First-principles data

Calculations on Rh5FeSc2B2 in P4/mbm, #127 with r2SCAN yield a Re εr at 633 nm wavelength of 6.1 and an imaginary dielectric function ε2(633 nm) of 25.
Calculations on Y4AlGe3 in Pmm2 with r2SCAN yield a Re εr at 633 nm wavelength of 8.1 and an imaginary dielectric function ε2(633 nm) of 12.
Calculations on LaMgZnAl in F-43m with r2SCAN yield a Re εr at 633 nm wavelength of -1.1 and an imaginary dielectric function ε2(633 nm) of 25.
With r2SCAN, we obtain for PbPdLi in P63/mmc, #194 a Re εr at 633 nm wavelength of -13 and an imaginary dielectric function ε2(633 nm) of 8.5.
With r2SCAN, we obtain for ZrPTe in Immm, #71 a Re εr at 633 nm wavelength of 11 and an imaginary dielectric function ε2(633 nm) of 11.
With r2SCAN, we obtain for Ni4GeSi3 in Pm, #6 a Re εr at 633 nm wavelength of 7.2 and an imaginary dielectric function ε2(633 nm) of 22.
With r2SCAN, we obtain for SnInMg2 in P4/mmm, #123 a Re εr at 633 nm wavelength of -17 and an imaginary dielectric function ε2(633 nm) of 25.
With r2SCAN, we obtain for Sn3Mg5Sr in Cmcm, #63 a Re εr at 633 nm wavelength of 24 and an imaginary dielectric function ε2(633 nm) of 31.